First-principles data

crystal  symmetry  system  method  result
SnGe6Si3  Cm  +1.2% uniaxial strain along [100]  DFT-PBEsol  lattice constant a 13.47 Å; lattice constant b 4.008 Å; lattice constant c 9.863 Å; density 4.597 g/cm³; mean distance to the nearest neighbour 2.432 Å; shortest distance from Ge to its first shell of neighbours 2.406 Å
AlB3N4  Imm2  P = 3 GPa  r²SCAN+D3(BJ)  lattice constant a 2.624 Å; lattice constant b 12.01 Å; lattice constant c 4.684 Å; density 2.598 g/cm³; mean distance to the nearest neighbour 1.492 Å; shortest distance from Al to its first shell of neighbours 1.651 Å
ordered In0.75Ga0.25Se  P3m1  -2% uniaxial deformation along [11-20]  PBE+D3(BJ)  lattice constant a 3.951 Å; lattice constant c 16.62 Å; density 5.467 g/cm³; mean distance to the nearest neighbour 2.603 Å; shortest distance from Ga to its first shell of neighbours 2.522 Å; longest distance from Ga to its first shell of neighbours 2.617 Å
SmPb2VO6  C2/c  -  PBE+U  lattice constant a 10.19 Å; lattice constant b 5.715 Å; lattice constant c 10.32 Å; β of the conventional cell 107.8 °
Ru3Pt  P-6m2  biaxially strained by -1.5% in the (0001) plane  DFT-PBEsol  lattice constant a 2.667 Å; lattice constant c 17.51 Å; density 15.34 g/cm³; mean distance to the nearest neighbour 2.621 Å; shortest distance from Pt to its first shell of neighbours 2.667 Å; longest distance from Pt to its first shell of neighbours 2.764 Å
AlBN2  P3m1  -3% biaxial strain in the (0001) plane  DFT-PBE  lattice constant a 2.774 Å; lattice constant c 9.471 Å; density 3.462 g/cm³; mean distance to the nearest neighbour 1.650 Å; shortest distance from N to its first shell of neighbours 1.524 Å; longest distance from N to its first shell of neighbours 1.900 Å
Dy2V10Fe3  P4/mbm  -  DFT-PBE  lattice constant a 8.204 Å; lattice constant c 7.033 Å
ordered Si0.125Ge0.875  P-43m  -  DFT-PBEsol  lattice constant a 5.652 Å; density 4.935 g/cm³; mean distance to the nearest neighbour 2.433 Å; shortest distance from Ge to its first shell of neighbours 2.419 Å; longest distance from Ge to its first shell of neighbours 2.457 Å
MnVO2S2  Pm  P = 8 GPa  DFT-PBEsol  lattice constant a 4.936 Å; lattice constant b 2.907 Å; lattice constant c 4.969 Å; density 4.704 g/cm³; mean distance to the nearest neighbour 1.953 Å
V4Ni4SnSi3  P-43m  -  DFT-PBE  lattice constant a 5.587 Å; density 6.108 g/cm³; mean distance to the nearest neighbour 2.375 Å
Na3Li3CoO4  P63mc  -  PBE+U  lattice constant a 7.071 Å; lattice constant c 5.677 Å
MgSn3O4  P4mm  P = 1 GPa  rev-vdW-DF2  lattice constant a 3.861 Å; lattice constant c 9.190 Å; density 5.388 g/cm³; mean distance to the nearest neighbour 2.142 Å; shortest distance from O to its first shell of neighbours 1.982 Å; longest distance from O to its first shell of neighbours 2.269 Å